First-principles data

Calculations on a surface Au atom (bonded to 9 Au, and to Si of the adsorbate; 0.1 Å above the adsorbate-free surface's top heavy atom) beside the adsorbed product of the step SiH2Cl2 → SiH2Cl* + Cl* on bare Au(111) (coverage 0.86 per nm²) with r²SCAN+rVV10 (remark: the real surface's full reconstruction is left out; the product may have lower forms) yield a shortest bond length Au-Au of 2.89 Å, a longest bond length Au-Au of 3.00 Å and a bond length Au-Si (to the adsorbate) of 2.36 Å.
With LAK on r²SCAN geometries, we obtain for an O atom (bonded to 4 In; 3.80 Å from the defect) at an O vacancy (charge 0; the missing O was bonded to 2 In and 1 Ga; nearest metals Ga at 1.6 Å, In at 1.9 Å, In at 2.6 Å, Ga at 3.1 Å and In at 3.6 Å) in amorphous In-Ga oxide (In:Ga = 2:1) (remark: such values missed their lab check; a learned potential made the glass) a quadrupole coupling C_Q of ¹⁷O of 3.63 MHz.
With r2SCAN meta-GGA, we obtain for polar orthorhombic (Pca21) ZrO2 with Zn on 3.12% of the cation sites and Mo on 3.12% of the cation sites (stress-free, one quasi-random Zr30ZnMoO64 cell, lowest unconstrained path found for polarization reversal in 32 formula units) (remark: not checked against measurements) a switching barrier of 14.1 meV per formula unit.
With transition-state theory with Eckart tunneling on ωB97M-V//ωB97X-D3(BJ), we obtain for the gas-phase ligand exchange Ti(CH3)2Cp2 + Zn(C2H5)2 → Ti(C2H5)(CH3)Cp2 + Zn(C2H5)(CH3) (remark: not checked against measurements) a log10 of the reaction probability per collision (100 °C, high-pressure limit) of -21.5, a log10 of the reaction probability per collision (200 °C, high-pressure limit) of -18.6, a log10 of the reaction probability per collision (300 °C, high-pressure limit) of -16.7 and a log10 of the reaction probability per collision (400 °C, high-pressure limit) of -15.4.
Calculations on the reaction B-N + HCl → B-Cl + H-N of one molecule with one B-N bond in amorphous BN with sp² bonding (single typical site: bond length 1.44 Å, B under attack with 3 N neighbors, departing N with 3 B neighbors and angles to the bond of 110° and 119°) with PBE0-D3(BJ) on r²SCAN+rVV10 geometries (remark: not checked against measurements; the glass is a bond-switching model) yield an energy of the molecule beside the bond before it reacts (relative to the free gas and the empty glass) of 0.26 eV.
With ωB97M-V/SMD//B3LYP-D4, we obtain for the aqueous cleavage of the Si-P bond of SiF3-PH2 (a cluster model of phosphorus-doped silicon) by F⁻ (3 further explicit waters, etchant at 1 mol/L, associative path) (remark: this method missed its lab check; no saddle was found, so a constrained structure stands in for it; in ωB97M-V/SMD it lies below a neighboring minimum, so is no barrier from that side) a Gibbs energy of the first transition state relative to the separated reactants (Si-F forms, 25 °C) of 34.6 kJ/mol.
With HSE06 hybrid DFT, we obtain for Ge on Si's site near the interface of pseudomorphic Si0.75Ge0.25 on Si(001) (Δz = 7.5 Å into Si from interface 1, site with coordination 4 (all Si)) (remark: one site in one model) a net spin moment (charge state 0) of 0.00 μB, a length of the Ge atom's shortest bond, to Si (charge state 0) of 2.393 Å and an intrinsic atomic orbital (IAO) charge of the Ge atom (charge state 0) of -0.09 e.
With ωB97X-D3(BJ), we obtain for the product adduct in the gas-phase ligand-exchange reaction of ZrHF3 with SiH4 to give ZrH2F2 and SiH3F (singlet state) a Zr-F distance (bond that the reaction breaks) of 2.35 Å, a Zr-F Mayer bond order (bond that the reaction breaks) of 0.19, a Si-H distance (bond that the reaction breaks) of 2.67 Å, a Si-H Mayer bond order (bond that the reaction breaks) of 0.05, a Zr-H distance (bond that the reaction forms) of 1.87 Å and a Zr-H Mayer bond order (bond that the reaction forms) of 0.90.